First-principles data

At the transition-state theory on r2SCAN+rVV10 level, the reaction Ru(EtCp)2 → C14H17Ru* + H* (by C-H scission; Ru(EtCp)2 = bis(ethylcyclopentadienyl)ruthenium) at a full inhibitor layer of butylamine (bound by BuNH2 → C4H10N* + ½ H2; 2.5 per nm²), less one molecule per cell, on bare Ru(0001) (1.57 nm² cell, gas at 10 Pa) (remark: not checked against measurements; a higher saddle may lie on the way; an unconfirmed saddle; the inhibitors move aside, over an unknown barrier; with estimated vibrations) shows a base-10 logarithm of the per-site net rate in s⁻¹ at 150 °C, assuming no competing reactions of 4.2, a base-10 logarithm of the per-site net rate in s⁻¹ at 250 °C, assuming no competing reactions of 4.1 and a base-10 logarithm of the per-site net rate in s⁻¹ at 350 °C, assuming no competing reactions of 4.1.
According to transition-state theory on rev-vdW-DF2//r2SCAN+rVV10, the reaction SiMe3Cl → SiMe3* + Cl* (SiMe3Cl = chlorotrimethylsilane) on clean TiN(100) (1.16 nm² cell, gas at 10 Pa) (remark: this method missed its lab check on sticking probabilities; its electronic state is in doubt; the product can fall back, so it assumes a further step that takes 1 s) has a base-10 logarithm of the per-site net rate in s⁻¹ at 150 °C, assuming no competing reactions of -5.1, a base-10 logarithm of the per-site net rate in s⁻¹ at 250 °C, assuming no competing reactions of -6.4, a base-10 logarithm of the per-site net rate in s⁻¹ at 350 °C, assuming no competing reactions of -7.3 and a base-10 logarithm of the per-site net rate in s⁻¹ at 450 °C, assuming no competing reactions of -8.0.
At the transition-state theory on rev-vdW-DF2//r2SCAN+rVV10 level, the reaction N-H* + Ru(tmm)(CO)3 → N-Ru(CO)3(tmm·H)* (Ru(tmm)(CO)3 = tricarbonyl(trimethylenemethane)ruthenium) at a full inhibitor layer of benzoic acid (bound by PhCOOH + NH2* → C7H5O2* + NH3; 4.3 per nm²) on a-Si₃N₄ surface bearing 4.3 NH₂ groups and 4.3 NH groups per nm² (1.16 nm² cell, gas at 10 Pa) (remark: not checked against measurements; from a constrained structure, not a true saddle; its edge-sharing tetrahedra may be unusually reactive; one patch of a glass that a learned potential made; the final products' energy is unknown; the slab has a lower form; with estimated vibrations) shows a base-10 logarithm of the per-site net rate in s⁻¹ at 150 °C, assuming no competing reactions of -56.5, a base-10 logarithm of the per-site net rate in s⁻¹ at 250 °C, assuming no competing reactions of -45.8 and a base-10 logarithm of the per-site net rate in s⁻¹ at 350 °C, assuming no competing reactions of -38.5.
At the transition-state theory on optB88-vdW//r2SCAN+rVV10 level, the reaction OH* + EtOH → OEt* + H2O (EtOH = ethanol) on amorphous Al₂O₃ film surface with an areal OH density of 7.2/nm² (1.11 nm² cell, gas at 10 Pa) (remark: r2SCAN+rVV10 missed its lab check on sticking probabilities; one patch of a glass that a learned potential made; the slab has a lower form) shows a base-10 logarithm of the per-site net rate in s⁻¹ at 150 °C, assuming no competing reactions of 2.7, a base-10 logarithm of the per-site net rate in s⁻¹ at 250 °C, assuming no competing reactions of 2.3, a base-10 logarithm of the per-site net rate in s⁻¹ at 350 °C, assuming no competing reactions of 1.9 and a base-10 logarithm of the per-site net rate in s⁻¹ at 450 °C, assuming no competing reactions of 1.7.
At the transition-state theory on optB88-vdW//r2SCAN+rVV10 level, the reaction MoCl5 → MoCl4* + Cl* at a full inhibitor layer of trimethoxy(propyl)silane (bound by Si(nPr)(OMe)3 → SiC5H13O2* + CH2O* + ½ H2; 2.0 per nm²), less one molecule per cell, on bare W(110) (1.48 nm² cell, gas at 10 Pa) (remark: not checked against measurements; from a constrained structure, not a true saddle; its electronic state is in doubt; other bonds change too; the product can fall back, so it assumes a further step that takes 1 s; the reference layer relaxed to a lower form; with estimated vibrations) shows a base-10 logarithm of the per-site net rate in s⁻¹ at 250 °C, assuming no competing reactions of -0.3, a base-10 logarithm of the per-site net rate in s⁻¹ at 400 °C, assuming no competing reactions of 0.0 and a base-10 logarithm of the per-site net rate in s⁻¹ at 550 °C, assuming no competing reactions of 0.2.
According to transition-state theory on ωB97M-V//r2SCAN+rVV10, the reaction [C4H9O3P]H* + HfCp2Me2 → [C4H9O3P]Hf(C5H5)2Me* + CH4 (HfCp2Me2 = bis(cyclopentadienyl)dimethylhafnium) at a full inhibitor layer of butylphosphonic acid (bound by BuPO3H2 + OH* → PC4H10O3* + H2O; 3.4 per nm²) on amorphous SiO₂ film surface with an areal OH density of 4.1/nm² (1.45 nm² cell, gas at 10 Pa) (remark: not checked against measurements; one patch of a glass that a learned potential made; the slab has a lower form; with estimated vibrations) has a base-10 logarithm of the per-site net rate in s⁻¹ at 150 °C, assuming no competing reactions of 0.3, a base-10 logarithm of the per-site net rate in s⁻¹ at 250 °C, assuming no competing reactions of 0.0 and a base-10 logarithm of the per-site net rate in s⁻¹ at 350 °C, assuming no competing reactions of -0.3.
According to transition-state theory on optB88-vdW//r2SCAN+rVV10, the reaction O-H* + Hf(NMe2)4 → O-Hf(NMe2)3* + HNMe2 (Hf(NMe2)4 = tetrakis(dimethylamido)hafnium) on hydroxylated monoclinic HfO₂(-111) surface with 2.3 terminal and 2.3 bridging OH groups per nm² (1.31 nm² cell, gas at 10 Pa) (remark: r2SCAN+rVV10 missed its lab check on sticking probabilities) has a base-10 logarithm of the per-site net rate in s⁻¹ at 150 °C, assuming no competing reactions of 4.1, a base-10 logarithm of the per-site net rate in s⁻¹ at 250 °C, assuming no competing reactions of 4.1, a base-10 logarithm of the per-site net rate in s⁻¹ at 350 °C, assuming no competing reactions of 4.0 and a base-10 logarithm of the per-site net rate in s⁻¹ at 450 °C, assuming no competing reactions of 4.0.